Crystal & Method & Remark & Result \\
\hline
P4mm BaTiO$_{3}$(100)/P4$_{2}$/nmc ZrO$_{2}$(001) interface & r²SCAN+rVV10 & - & work of separation (WoS) 1.51 J/m²; shortest distance across the interface 1.92 angstrom \\
KCl(001) covered by Au(001) & r²SCAN+rVV10 & this method failed a lab check: a work of adhesion's change between two substrates & interfacial cleavage energy 0.43 J/m²; work of adhesion (lesser of the work of separation and twice the metal surface energy) 0.43 J/m²; wetting angle 134 degrees \\
I4/m Zr$_{5}$Te$_{4}$(100)/F-43m GaN(110) interface & r²SCAN+rVV10 & this method failed a lab check: work of separation & work of separation (WoS) 0.58 J/m² \\
P6$_{3}$mc ZnO(10-10)/F-43m SiC(111)B interface & r²SCAN+rVV10 & - & work of separation (WoS) 3.58 J/m²; shortest distance across the interface 1.66 angstrom; potential step due to the interface dipole -0.92 eV \\
P4/nmm NaMgAs(001)/Fm-3m PbSe(100) interface & r²SCAN+rVV10 & - & work of separation (WoS) 0.68 J/m²; shortest distance across the interface 2.75 angstrom; potential step due to the interface dipole -1.65 eV \\
I-42m Cu$_{2}$CdGeTe$_{4}$(001)/Ibam SiSe$_{2}$(010) interface & r²SCAN+rVV10 & - & work of separation (WoS) 0.39 J/m²; shortest distance across the interface 2.54 angstrom; potential step due to the interface dipole 0.65 eV \\
P2$_{1}$3 CoSi(100)/P4$_{2}$/mmc PtS(101) interface & r²SCAN+rVV10 & this method failed a lab check: work of separation & work of separation (WoS) 1.83 J/m² \\
NiSi(111) covered by Cu(111) & r²SCAN+rVV10 & - & interfacial cleavage energy 3.09 J/m²; work of adhesion (lesser of the work of separation and twice the metal surface energy) 3.09 J/m²; wetting angle 48 degrees; metal–substrate distance 1.70 angstrom \\
F-43m InAs(100)/Fdd2 Sr$_{3}$As$_{4}$(110) interface & r²SCAN+rVV10 & - & work of separation (WoS) 1.28 J/m²; shortest distance across the interface 2.43 angstrom; potential step due to the interface dipole 1.13 eV \\
Ag(001) on Pd-ended PdCoO2(0001) (delafossite structure) & r²SCAN+rVV10 & - & interfacial cleavage energy 3.17 J/m²; work of adhesion (lesser of the work of separation and twice the metal surface energy) 2.59 J/m²; wetting angle 0 degrees; metal–substrate distance 2.17 angstrom \\
Pnma Ni$_{2}$Si(101)/I4/mmm Ba$_{4}$As$_{2}$O(110) interface & r²SCAN+rVV10 & this method failed a lab check: work of separation & work of separation (WoS) 1.28 J/m² \\
MoN(0001) covered by CuPd(110) & r²SCAN+rVV10 & - & interfacial cleavage energy 2.72 J/m²; work of adhesion (lesser of the work of separation and twice the metal surface energy) 2.72 J/m²; wetting angle 67 degrees; metal–substrate distance 1.47 angstrom \\
Fm-3m Au(111)/Fm-3m PbSe(111) interface & r²SCAN+rVV10 & this method failed a lab check: work of separation & work of separation (WoS) 0.64 J/m² \\
N-terminated ε-TaN-type TaN(11−21) covered by Al$_{3}$Sc(111) & r²SCAN+rVV10 & this method failed its lab check & interfacial cleavage energy 2.47 J/m²; work of adhesion (lesser of the work of separation and twice the metal surface energy) 2.47 J/m²; wetting angle 50 degrees \\
R-3m B$_{6}$As(01-12)/Pca2$_{1}$ CoAsS(120) interface & r²SCAN+rVV10 & - & work of separation (WoS) 1.73 J/m²; shortest distance across the interface 1.87 angstrom; potential step due to the interface dipole 0.12 eV \\
P4/mbm Hf$_{3}$Ge$_{2}$(110)/P-3m1 ZrS$_{2}$(0001) interface & r²SCAN+rVV10 & this method failed a lab check: work of separation & work of separation (WoS) 2.07 J/m² \\